Calculated properties

formula, observed, functional, Mn spin moment [μ_B]
cubic perovskite MnKF3, "ordered moment = 5 μB (perovskite, for Mn)", vdW-DF-cx, 4.11